Computed values

the gas-phase dissociative electron attachment e⁻ + IF3 → IF2 + F⁻; PBE0-D3(BJ)//ωB97X-D3(BJ) (remark: not checked against measurements); thermodynamic threshold (T = 0 K) -0.35 eV
gas-phase ion-pair formation e⁻ + AlCpH2 → AlH2⁺ + Cp⁻ + e⁻; ωB97M-V//ωB97X-D3(BJ) (remark: not checked against measurements); thermodynamic threshold (T = 0 K) 8.68 eV
the gas-phase dissociative electron attachment e⁻ + SiCl2(AsH3) → SiCl2⁻ + AsH3; B2GP-PLYP-D3(BJ)//ωB97X-D3(BJ) (remark: not checked against measurements); thermodynamic threshold (T = 0 K) -0.91 eV
electron-induced dipolar dissociation of gaseous BFBr into Br⁻ and BF⁺; PBE0-D3(BJ)//ωB97X-D3(BJ) (remark: not checked against measurements); thermodynamic threshold (T = 0 K) 9.99 eV
gas-phase DI channel e⁻ + SnClBr → 2e⁻ + SnBr⁺ + Cl; CCSD(T)//ωB97X-D3(BJ) (remark: not checked against measurements); thermodynamic threshold (T = 0 K) 10.95 eV
gas-phase negative ion formation via e⁻ + HfF3(OH) → HfF2(OH) + F⁻; ωB97M-V//ωB97X-D3(BJ) (remark: not checked against measurements); thermodynamic threshold (T = 0 K) 3.61 eV
the gas-phase dissociative electron attachment e⁻ + Nb(OEt)2 → Nb(OEt)⁻ + OEt; B2GP-PLYP-D3(BJ)//ωB97X-D3(BJ) (remark: not checked against measurements; spin-contaminated; a structure keeps a stray imaginary mode); thermodynamic threshold (T = 0 K) 4.73 eV
the gas-phase ion-pair formation e⁻ + Ru(MeCp) → Ru⁺ + MeCp⁻ + e⁻; PBE0-D3(BJ)//ωB97X-D3(BJ) (remark: not checked against measurements; an atom's spin-orbit lowering may be too small); thermodynamic threshold (T = 0 K) 8.79 eV
gas-phase reaction e + RhCl(CO)2 → Rh(CO)2 + Cl⁺ + 2e; B2GP-PLYP-D3(BJ)//ωB97X-D3(BJ) (remark: not checked against measurements); thermodynamic threshold (T = 0 K) 16.53 eV
gas-phase dissociative ionization e⁻ + GaMe2(OSiMe3) → GaMe2 + OSiMe3⁺ (rearranged) + 2 e⁻; PBE0-D3(BJ)//ωB97X-D3(BJ) (remark: not checked against measurements); thermodynamic threshold (T = 0 K) 10.71 eV
gas-phase reaction e + PtOF2 → PtOF + F⁺ + 2e; r2SCAN-D4//ωB97X-D3(BJ) (remark: not checked against measurements; a ground state's spin is unsure); thermodynamic threshold (T = 0 K) 20.58 eV
gas-phase dissociative ionization e⁻ + SiMe3Br → SiMe3⁺ + Br + 2 e⁻; CCSD(T)//ωB97X-D3(BJ) (remark: not checked against measurements); thermodynamic threshold (T = 0 K) 10.56 eV
gas-phase DI channel e⁻ + CF2 → 2e⁻ + CF⁺ + F; r2SCAN-D4//ωB97X-D3(BJ); thermodynamic threshold (T = 0 K) 14.73 eV
gas-phase reaction e + GeH2(C2H4) → GeH(C2H4) + H⁺ + 2e; ωB97M-V//ωB97X-D3(BJ) (remark: not checked against measurements); thermodynamic threshold (T = 0 K) 16.28 eV
gas-phase dissociative electron attachment e⁻ + Zr(NH2)2(NMe2)2 → Zr(NH2)(NMe2)2 + NH2⁻; r2SCAN-D4//ωB97X-D3(BJ) (remark: not checked against measurements); thermodynamic threshold (T = 0 K) 3.48 eV
gas-phase dissociative electron attachment e⁻ + ZnCl2(PMe3) → ZnCl2⁻ + PMe3; B2GP-PLYP-D3(BJ)//ωB97X-D3(BJ) (remark: not checked against measurements); thermodynamic threshold (T = 0 K) 0.02 eV
gas-phase dissociative ionization e⁻ + Ta(NtBu)(NEtMe)2 → Ta(NtBu)(NEtMe)⁺ (rearranged) + NEtMe + 2 e⁻; r2SCAN-D4//ωB97X-D3(BJ) (remark: not checked against measurements); thermodynamic threshold (T = 0 K) 9.46 eV
the gas-phase dissociative ionization e⁻ + MoO(NH2)2 → Mo(NH2)2⁺ + O + 2 e⁻; CCSD(T)//ωB97X-D3(BJ) (remark: not checked against measurements; some of this molecule's thresholds have a large triples correction; a ground state's spin is unsure); thermodynamic threshold (T = 0 K) 13.63 eV
gas-phase dissociative ionization e⁻ + MoCl(PMe3) → Mo(PMe3) + Cl⁺ + 2 e⁻; r2SCAN-D4//ωB97X-D3(BJ) (remark: not checked against measurements; a ground state's spin is unsure); thermodynamic threshold (T = 0 K) 18.05 eV
gas-phase DI channel e⁻ + MoOCl3 → 2e⁻ + MoCl3⁺ + O; r2SCAN-D4//ωB97X-D3(BJ) (remark: not checked against measurements); thermodynamic threshold (T = 0 K) 15.07 eV
gas-phase dissociative ionization e⁻ + tfac → CH3C(O)CHCCF3 + O⁺ + 2 e⁻, parent molecule: the neutral radical of the trifluoroacetylacetonato ligand; B2GP-PLYP-D3(BJ)//ωB97X-D3(BJ) (remark: not checked against measurements); thermodynamic threshold (T = 0 K) 18.96 eV
gas-phase dissociative electron attachment e⁻ + SiMe2(SiMe3) → SiMe2 + SiMe3⁻; r2SCAN-D4//ωB97X-D3(BJ) (remark: not checked against measurements); thermodynamic threshold (T = 0 K) 1.83 eV
dissociative ionization of gaseous MoH2Cl by electron impact to give rearranged MoH2⁺, neutral Cl and 2 outgoing electrons; r2SCAN-D4//ωB97X-D3(BJ) (remark: not checked against measurements); thermodynamic threshold (T = 0 K) 11.34 eV
H⁻ + CH3CHCH⁺ (rearranged) ion-pair channel of gas-phase C3H6 under electron impact, parent molecule: propene; CCSD(T)//ωB97X-D3(BJ) (remark: not checked against measurements); thermodynamic threshold (T = 0 K) 11.41 eV
the gas-phase ion-pair formation e⁻ + LaO(OH) → La(OH)⁺ + O⁻ + e⁻; B2GP-PLYP-D3(BJ)//ωB97X-D3(BJ) (remark: not checked against measurements); thermodynamic threshold (T = 0 K) 11.18 eV
the gas-phase dissociative ionization e⁻ + AlCpH → AlCp⁺ + H + 2 e⁻; CCSD(T)//ωB97X-D3(BJ) (remark: not checked against measurements); thermodynamic threshold (T = 0 K) 8.77 eV
the gas-phase dissociative electron attachment e⁻ + WO2Me2 → W(O)Me2⁻ + O; PBE0-D3(BJ)//ωB97X-D3(BJ) (remark: not checked against measurements); thermodynamic threshold (T = 0 K) 6.56 eV
the gas-phase ion-pair formation e⁻ + CF3SO3H → CF3SO2⁺ (as loosely held pieces) + OH⁻ + e⁻, parent molecule: trifluoromethanesulfonic acid; B2GP-PLYP-D3(BJ)//ωB97X-D3(BJ) (remark: not checked against measurements); thermodynamic threshold (T = 0 K) 11.30 eV
electron-induced dipolar dissociation of gaseous SiHFClI into H⁻ and SiFClI⁺; PBE0-D3(BJ)//ωB97X-D3(BJ) (remark: not checked against measurements); thermodynamic threshold (T = 0 K) 10.98 eV
the gas-phase dissociative ionization e⁻ + CF2=CFCH=CH2 → CH2CHCCF2 + F⁺ + 2 e⁻, parent molecule: 1,1,2-trifluoro-1,3-butadiene; r2SCAN-D4//ωB97X-D3(BJ); thermodynamic threshold (T = 0 K) 22.18 eV
gas-phase ionizing electron–Mo(O2CH)3 collision yielding Mo(O2CH)2 + O2CH⁺ + 2e (fragment ion rearranged); ωB97M-V//ωB97X-D3(BJ) (remark: not checked against measurements); thermodynamic threshold (T = 0 K) 11.67 eV
electron-induced dipolar dissociation of gaseous SnH2(NH2)2 into H⁻ and SnH(NH2)2⁺; r2SCAN-D4//ωB97X-D3(BJ) (remark: not checked against measurements); thermodynamic threshold (T = 0 K) 8.94 eV